Computed values

EAM (force field) gives TiWMoCo (Imm2) a volume of 15 Å³ per atom.
r²SCAN gives Ti4Fe2IrRh (P4/nmm) (2 + 2 superlattice) a density of states within about 0.4 eV of the Fermi level of 0.576 states/eV per atom, a spin polarisation near the Fermi level of 37.52 % and a largest spin moment on one atom of 1.755 μB.
WC predicts that NiAs-type ScTe (P6_3/mmc, #194) has a density of states within about 0.4 eV of the Fermi level of 0.785 states/eV per atom.
LDA predicts that a sheet of Po3Bi2 (two layers, turned 180°, Po over a deeper Po) has a binding energy of the two layers of 0.420 J/m².
r2SCAN+rVV10 gives CaPbTl2Se2Br2 (R3m, #160) (superlattice with a 1 + 1 repeat) a hole mass (harmonic mean over directions) of 0.397 m_e.
r²SCAN predicts that Ti4Fe3Ir (P4/mmm, #123) (remark: doubtful) has a density of states within about 0.4 eV of the Fermi level of 0.538 states/eV per atom, a spin polarisation near the Fermi level of 17.45 %, a largest spin moment on one atom of 1.464 μB and an orbital moment of the most magnetic element of 0.025 μB.
SG4 gives MgGeSbAs (I2_12_12_1, #24) (superlattice with a 1 + 1 repeat) (remark: doubtful: the gap is so narrow that the bands may be inverted) a mean electron mass of 0.04 electron masses.
BLYP gives BaZn2Bi2 (I4/mmm, #139) a density of states within about 0.4 eV of the Fermi level of 0.268 states/eV per atom.
HSE06 gives Hf2IrPdSi2 (Pmc2_1, #26) (superlattice with a 1 + 1 repeat) an energy of formation of -1.1 eV per atom.
CAM-B3LYP predicts that Li2AgAuP4 (P1, #1) (superlattice with a 1 + 1 repeat) (remark: doubtful: the step to a band edge, which was taken from another method's bands, may not hold here) has a computed band gap of 2.9 eV.
PET-MAD-S 1.6+D3(BJ) (machine-learned potential) predicts that ordered Ba0.5Sr0.5At2 (P-3m1, #164) (superlattice with a 1 + 1 repeat) has a volume of 51 Å³ per atom.
LDA gives a nanosheet of Sb2SSe2 (2L, parallel orientation, Se eclipsing Se) a computed smallest direct gap of 0.527 eV.